Q: What does LDA on r²SCAN+rVV10 geometries give for an MFM capacitor at V = 0 (film: Pca21 ZrO2 (001), both electrodes: Mo (110)) (8 cation planes thick, bcc Mo strained to fit the film, abrupt single-domain model, polarization counted from cubic fluorite, with 1 O removed for each outermost cation at its top interface) (remark: not checked against measurements; a band edge may be pinned at the Fermi level)?
A: The average electron barrier of the two contacts, poled up minus poled down is -0.36 eV.

Q: What does r²SCAN+rVV10 give for a short-circuited V(001)/PbZr0.5Ti0.5O3(001)/V(001) capacitor with a tetragonal P4mm film (16 cation planes thick, ending in (Zr,Ti)O2 below and PbO above, ordered alloy, bcc V strained to fit the film, single domain) (remark: not checked against measurements; the electrode is strained by up to 5.3%; a band edge is near the Fermi level in r2SCAN+rVV10, so carriers may spill into the film; an interface reacted; carriers spilled into the film in r2SCAN+rVV10, so barriers and fields reflect a pinned band edge, not the interface)?
A: The average electron barrier of the two contacts, poled up minus poled down is -0.07 eV.